| Compound | Symmetry | Functional | Result |
|---|---|---|---|
| ScAl7N8 | Cm | r2SCAN+rVV10 | theoretical density 3.32 g/cc; decomposition energy (negative if stable) 88 meV atom⁻¹; cohesive energy 5.96 eV/atom |
| GeSi₅ | C2, no. 5 | r2SCAN+rVV10 | theoretical density 2.66 g/cc; decomposition energy (negative if stable) 84 meV atom⁻¹; cohesive energy 4.61 eV/atom |
| La₃GeTe₂ | P-3m1, no. 164 | rev-vdW-DF2 | theoretical density 6.32 g/cc; decomposition energy (negative if stable) 35 meV atom⁻¹; electronic density of states at the Fermi level N(E_F) 0.33 per eV per atom |
| NdTiO₃Cl | C2/m, no. 12 | DFT-HSE06 | theoretical density 4.78 g/cc; decomposition energy (negative if stable) 5 meV atom⁻¹ |
| Sc₃Mg₂B₄ | P-3m1, no. 164 | DFT-r2SCAN | theoretical density 2.90 g/cc; decomposition energy (negative if stable) 11 meV atom⁻¹; cohesive energy 5.08 eV/atom; electronic density of states at the Fermi level N(E_F) 0.53 per eV per atom |
| ZnV7O17 | C2/m | r2SCAN+U | theoretical density 3.18 g/cc; decomposition energy (negative if stable) 20 meV atom⁻¹ |
| MnRhTe4 | P21/c | DFT-r2SCAN | theoretical density 7.54 g/cc; decomposition energy (negative if stable) 71 meV atom⁻¹; cohesive energy 3.33 eV/atom; electronic density of states at the Fermi level N(E_F) 0.60 per eV per atom |
| La₂CoZnB | P4/nmm, no. 129 | r2SCAN+rVV10 | theoretical density 6.84 g/cc; decomposition energy (negative if stable) 16 meV atom⁻¹; cohesive energy 4.63 eV/atom; electronic density of states at the Fermi level N(E_F) 0.61 per eV per atom |
| TaCoAs | Pnma, no. 62 | DFT-r2SCAN | theoretical density 12.66 g/cc; decomposition energy (negative if stable) 66 meV atom⁻¹; cohesive energy 5.53 eV/atom; electronic density of states at the Fermi level N(E_F) 0.40 per eV per atom |
| CsCa₈Ga₉Ta₂Si₆TeO₄₂ | C2, no. 5 | DFT-PBEsol | theoretical density 4.62 g/cc; decomposition energy (negative if stable) 24 meV atom⁻¹ |
| GaNb4Se9 | P3m1 | r2SCAN+rVV10 | theoretical density 4.62 g/cc; decomposition energy (negative if stable) 190 meV atom⁻¹; cohesive energy 4.66 eV/atom; electronic density of states at the Fermi level N(E_F) 0.52 per eV per atom |
| AlSiCN | Pmm2 | DFT-r2SCAN | theoretical density 3.24 g/cc; decomposition energy (negative if stable) 29 meV atom⁻¹; cohesive energy 6.10 eV/atom |